First-principles data

| Compound | Space group | Method | K_0 [GPa] |
|---|---|---|---|
| RuO4 | P-43n | r2SCAN+rVV10 | 17 |